Calculated properties

Within r2SCAN, Zr4N5 [Cmcm] is found to have a formation energy from the elements of -1.82 eV/atom.

Within r2SCAN+rVV10, CdPbCaF6 [P-3m1] is found to have a formation energy from the elements of -3.11 eV/atom.